First-principles data

Q: What does HSE06 hybrid DFT give for NaCd2GaS4 (I-42m)?
A: The calculated energy gap is 2.77 eV.

Q: What does HSE06 hybrid DFT give for the lithium scandium uranium selenide Li3Sc3USe8 (R-3m, no. 166)?
A: The calculated energy gap is 1.83 eV.

Q: What does r2SCAN+rVV10 give for Ga1 I1 Se1 (Pca2_1, no. 29)?
A: The calculated energy gap is 2.39 eV.

Q: What does HSE06 hybrid DFT give for Mg3Se2S (Cc)?
A: The calculated energy gap is 3.85 eV.

Q: What does HSE06 hybrid DFT give for C2 Cs1 La1 O6 (C2/c, no. 15)?
A: The calculated energy gap is 6.08 eV.

Q: What does r2SCAN meta-GGA give for ScZr2Fe intermetallic (Pnma, no. 62)?
A: The calculated energy gap is 0.00 eV.

Task: estimate the HSE06 hybrid DFT result for Bi6 O20 P4 Sr1 (P-1, no. 2).
Answer: calculated energy gap 4.93 eV

When Cu2Te (phase not stated) is measured, the optical gap is 1.04 eV (approximate, optical).
Task: estimate the HSE06 hybrid DFT result for copper(I) telluride (C2/m, no. 12).
Answer: calculated energy gap 0.00 eV